Computed values

Calculations on the reaction NH3* → NH2* + H* on Mo(110) precovered with 8.0 O per nm² (1.12 nm² cell) with rev-vdW-DF2 (remark: this method missed its lab check on clean surfaces' barriers; any barrier to entering the layer is left out) yield an energy of the transition state relative to the gas-phase reactant of -0.19 eV.